DFT results

Task: estimate the r2SCAN+rVV10 result for the etch reaction FeCl2(s) + 2 Hacac(g) → Fe(acac)2(g) + 2 HCl(g) of solid FeCl₂ [C2/m].
Answer: overall reaction energy per atom removed 1.57 eV